Task: estimate the PET-OMAD-S (machine-learned potential) result for the (110) face of MgIrAgIn (F-43m) (film thickness 9.1 Å).
Answer: surface formation energy 1.06 J/m^2

Task: estimate the DFT (PBEsol) result for a neutral O vacancy (next to 3 Sc) in Y2LuScO6 (P-6m2) (30-atom cell, from the pure elements).
Answer: defect formation enthalpy ΔH_f 6.19 eV

Task: estimate the optPBE-vdW result for a neutral Ag-site vacancy (VAg) in Sr2Au3Ag (Cm) (24-atom simulation cell, with respect to the elemental phases) (remark: doubtful: it includes the strain energy of another functional's geometry).
Answer: defect formation enthalpy ΔH_f 0.42 eV

Task: estimate the DFT (r2SCAN) result for a neutral Ni-on-La antisite in MgLa2Ni4Ge3 (P-4m2) (30-atom cell).
Answer: DOS near E_F (about ±0.4 eV) 0.666 states/eV per atom

Q: What does DFT (PBEsol) give for the (001) face of ZrSnO4 (C2/c) (film thickness 5.7 Å)?
A: The surface formation energy is 1.54 J/m^2.

Task: estimate the DFT (r2SCAN) result for S at the P position (SP) (next to 3 B) in InBP2 (R3m) (25% S-doped) (remark: doubtful: the result may have an error that comes from the set-up or the analysis).
Answer: mean dopant-site bond length (CN = 3) 2.313 Å

Q: What does DFT (r2SCAN) give for HfZr6In (P-6m2)?
A: The lattice parameter a is 6.405 Å and the length of lattice vector c is 5.158 Å.

Task: estimate the DFT (r2SCAN) result for the (110) face of Sc4OsCl4 (C2/c) (film thickness 15.9 Å).
Answer: nearest-neighbor distance averaged over all atoms 2.668 Å, extent of the slab's atomic coordinates along the surface normal 14.85 Å and minimum distance between any two atoms 2.617 Å